Simulation summary

| Compound | Space group | Theory | Result |
|---|---|---|---|
| Sc5AsS5 | C2/m | r2SCAN | closest Sc–S contact distance 2.55 Å; closest Sc–As contact distance 2.63 Å |
| Co2AlO4 | Imma | HSE06 | high-frequency dielectric constant 4.53; optical refractive index 2.13; birefringence 0.101; R (below E_g) 0.130; α_e 8.56 Å³ per formula unit |